DFT results

According to r2SCAN meta-GGA, trigonal CaLaSr (space group P-3m1) has a net magnetic moment μ of 0.17 μB per atom.
At the HSE06 hybrid DFT level, rhombohedral BiO6PaRa2 (space group R-3) shows a net magnetic moment μ of 0.00 μB per atom.
According to DFT (PBE), B2 titanium carbide has a net magnetic moment μ of 0.20 μB per atom.
According to DFT (PBE), orthorhombic B4RuTa3 (space group Immm) has a net magnetic moment μ of 0.00 μB per atom.
At the r2SCANh level, SrMg2N2 (space group P-3m1) shows a net magnetic moment μ of 0.00 μB per atom.
At the HSEsol level, aluminum nitride shows a net magnetic moment μ of 0.00 μB per atom.
According to r2SCAN+rVV10, rhombohedral C6La2Sb (space group R-3m) has a net magnetic moment μ of 0.00 μB per atom.
According to r2SCAN meta-GGA, rhombohedral Ga14Li3 (space group R3m) has a net magnetic moment μ of 0.00 μB per atom.
According to r2SCAN meta-GGA, trigonal F7IrRb (space group P312) has a net magnetic moment μ of 0.00 μB per atom.
At the r2SCAN+rVV10 level, orthorhombic Au2RaSnTe4 (space group I222) shows a net magnetic moment μ of 0.00 μB per atom.
At the DFT (PBE) level, hexagonal Br3NbRb (space group P6_3/mmc) shows a net magnetic moment μ of 0.00 μB per atom.
According to r2SCAN+U, LiFeV2O7 (space group C2) has a net magnetic moment μ of 0.00 μB per atom.
At the DFT (PBE) level, rutile iron(II) fluoride shows a net magnetic moment μ of 0.00 μB per atom. In the lab, FeF2 (amorphous) shows a saturation moment per atom of 1.3 μB (film, approximate; saturated at high field, below 21 K, magnetization).
At the r2SCAN meta-GGA level, orthorhombic Ca2Co3Ge5 (space group Ibam) shows a net magnetic moment μ of 0.11 μB per atom.
At the r2SCAN meta-GGA level, monoclinic barium carbonate shows a net magnetic moment μ of 0.00 μB per atom.
At the r2SCANh level, tetragonal K2LiLuP2 (space group P-4m2) shows a net magnetic moment μ of 0.00 μB per atom.